With r²SCAN+rVV10, we obtain for thallium thulium bismuth telluride (Tl₅Tm₂Bi₃Te₁₀) (Cmcm, #63) a modulus of rigidity (G) of 18 GPa and a Young's modulus E of 47 GPa.
Calculations on Rh4Pd2Hg7Pb5 (Cm) with r²SCAN+rVV10 yield a modulus of rigidity (G) of 31 GPa and a Young's modulus E of 83 GPa.
With r²SCAN, we obtain for Li₆CCl₂ (Immm, #71) a modulus of rigidity (G) of 19 GPa and a Young's modulus E of 47 GPa.
With r²SCAN, we obtain for intermetallic ThZrMn₄ (Cmc2₁, #36) a modulus of rigidity (G) of 55 GPa and a Young's modulus E of 129 GPa.
Calculations on titanium vanadium oxide (Ti₂VO₆) (P4₂/mnm, #136) with GGA-PBE yield a modulus of rigidity (G) of 94 GPa and a Young's modulus E of 239 GPa.
Calculations on aluminum fluoride (P4₁32, #213) with r²SCAN yield a modulus of rigidity (G) of 59.5 GPa and a Young's modulus E of 153 GPa.
Calculations on cerium titanium boride (Ce₂TiB₅) (Pmma, #51) with GGA-PBE yield a modulus of rigidity (G) of 124 GPa and a Young's modulus E of 285 GPa.
Calculations on intermetallic LaAuIn (Pnma, #62) with r²SCAN yield a modulus of rigidity (G) of 25 GPa and a Young's modulus E of 68 GPa.
With r²SCAN+rVV10, we obtain for selenium dioxide (Cmce, #64) a modulus of rigidity (G) of 11 GPa and a Young's modulus E of 28 GPa.
Calculations on WOsSi (F-43m) with r²SCAN+rVV10 yield a modulus of rigidity (G) of 97.1 GPa and a Young's modulus E of 259 GPa.
With r²SCAN, we obtain for vanadium iron zinc boride (V₄FeZnB₄) (P4/m, #83) a modulus of rigidity (G) of 182 GPa and a Young's modulus E of 438 GPa.
Experimentally, LiAlSi2O6 (C2/c) has a shear modulus of 72 GPa (spodumene, single crystal, 298 K, isotropic average). Experimentally, LiAlSi2O6 (keatite type, P41212) has a Young's modulus of 118 GPa (ceramic). With r²SCAN, we obtain for LiAlSi2O6 (C2/c) a modulus of rigidity (G) of 85 GPa and a Young's modulus E of 215 GPa.
With GGA-PBE, we obtain for intermetallic GdMg₇ (Cmcm, #63) a modulus of rigidity (G) of 18 GPa and a Young's modulus E of 45 GPa.
With r²SCAN, we obtain for intermetallic MgCuAgBe₃ (R3m, #160) a modulus of rigidity (G) of 96 GPa and a Young's modulus E of 225 GPa.
With r²SCAN+rVV10, we obtain for rubidium aluminum oxide (Rb₃AlO₃) (C2/m, #12) a modulus of rigidity (G) of 15 GPa and a Young's modulus E of 42 GPa.
With r²SCAN, we obtain for magnesium sulfide (P6₃/mmc, #194) a modulus of rigidity (G) of 23.7 GPa and a Young's modulus E of 63 GPa.
Calculations on silver bismuth fluoride (AgBiF₄) (P4/mmm, #123) with r²SCAN yield a modulus of rigidity (G) of 26 GPa and a Young's modulus E of 71 GPa.
With r²SCAN, we obtain for cesium copper oxide (CsCu₃O₄) (P4/mmm, #123) a modulus of rigidity (G) of 24 GPa and a Young's modulus E of 63 GPa.
With r²SCAN+rVV10, we obtain for cesium lithium mercury bromide (CsLiHg₂Br₆) (P1, #1) a modulus of rigidity (G) of 4.5 GPa and a Young's modulus E of 12.2 GPa.
As measured, TiN (Fm-3m) has a shear modulus of 192 GPa (cubic) and a Young's modulus of 440 GPa. With GGA-PBE, we obtain for delta-titanium nitride a modulus of rigidity (G) of 187 GPa and a Young's modulus E of 459 GPa.
Calculations on lutetium iron germanide (LuFe₂Ge₂) (I4/mmm, #139) with r²SCAN yield a modulus of rigidity (G) of 55 GPa and a Young's modulus E of 143 GPa.
Calculations on europium chromium arsenide (EuCr₂As₂) (I4/mmm, #139) with r²SCAN yield a modulus of rigidity (G) of 31.4 GPa and a Young's modulus E of 80 GPa.
Calculations on V3Mo3Ge2 (R32) with r²SCAN yield a modulus of rigidity (G) of 126 GPa and a Young's modulus E of 320 GPa.
With r²SCAN+rVV10, we obtain for rubidium sodium beryllium oxide (RbNaBe₂O₃) (Pna2₁, #33) a modulus of rigidity (G) of 26 GPa and a Young's modulus E of 67 GPa.
With r²SCAN+rVV10, we obtain for gold(III) fluoride (P6₁22, #178) a modulus of rigidity (G) of 12 GPa and a Young's modulus E of 32 GPa.
Calculations on hafnium oxysulfide (P2₁3, #198) with r²SCAN yield a modulus of rigidity (G) of 65 GPa and a Young's modulus E of 170 GPa.
With r²SCAN, we obtain for intermetallic LuZrRhZn (P4/nmm, #129) a modulus of rigidity (G) of 31 GPa and a Young's modulus E of 85 GPa.
With r²SCAN, we obtain for intermetallic YNi₃Zn₂ (P6/mmm, #191) (spin-unpolarized) a modulus of rigidity (G) of 68 GPa and a Young's modulus E of 175 GPa.
With r²SCAN, we obtain for magnesium nickel oxide (MgNi₃O₄) (Pm-3m, #221) a modulus of rigidity (G) of 112 GPa and a Young's modulus E of 284 GPa.
With r²SCAN, we obtain for tantalum antimonide (Ta₅Sb₄) (I4/m, #87) a modulus of rigidity (G) of 59 GPa and a Young's modulus E of 150 GPa.
Calculations on LaRhZn2 (Pnma) (no spin) with r²SCAN yield a modulus of rigidity (G) of 29 GPa and a Young's modulus E of 79 GPa.
Calculations on uranium iron cobalt silicide (UFeCoSi₂) (P4/nmm, #129) (spin-unpolarized) with r²SCAN yield a modulus of rigidity (G) of 109 GPa and a Young's modulus E of 275 GPa.